First-principles data

| formula | case | theory | remark | WF [eV] |
|---|---|---|---|---|
| AgSbGa₂S₅ | Ru substitutional on Sb in a sheet, 1 of 4 replaced | HSE06 | doubtful | 4.20 |